BEEF-vdW on rev-vdW-DF2 geometries gives an ordered monolayer of the phosphonic acid C10H6F17O3P (R-PO(OH)2 → RPO3H* + ½ H2, R = 1H,1H,2H,2H-perfluorodecyl) on unmodified RuAl (110) surface (3.19 molecules per nm², 2 per cell) (remark: not checked against measurements; r2SCAN+rVV10's magnetism here may be an artefact) a ΔE_rxn per molecule (vs uncoated surface + gas, negative if favourable) of -2.39 eV and a substrate workfunction (WF) before SAM deposition of 4.91 eV. BEEF-vdW on rev-vdW-DF2 geometries predicts that an ordered monolayer of the alcohol C10H5F17O (R-OH → RO* + H*, R = 1H,1H,2H,2H-perfluorodecyl, H* on a surface anion) on pristine (110) surface of rutile TiO2 (2.09 molecules per nm², 2 per cell) (remark: not checked against measurements; sensitive to the slab's thickness) has a ΔE_rxn per molecule (vs uncoated surface + gas, negative if favourable) of -1.73 eV. r²SCAN+rVV10 on rev-vdW-DF2 geometries predicts that an ordered monolayer of the sulfonic acid C6H6O3S (R-SO3H → RSO3* + ½ H2, R = phenyl) on bare Co(0001) (3.81 molecules per nm², 2 per cell) (remark: not checked against measurements) has a ΔE_rxn per molecule (vs uncoated surface + gas, negative if favourable) of -1.83 eV and a substrate workfunction (WF) before SAM deposition of 5.11 eV. BEEF-vdW on rev-vdW-DF2 geometries gives an ordered monolayer of the thiol C6H6S (R-SH → RS* + ½ H2, R = phenyl) on bare Re(0001) substrate (3.81 molecules per nm², 2 per cell) (remark: not checked against measurements; a ring has leant over, and binds through its carbons) a ΔE_rxn per molecule (vs uncoated surface + gas, negative if favourable) of -1.74 eV.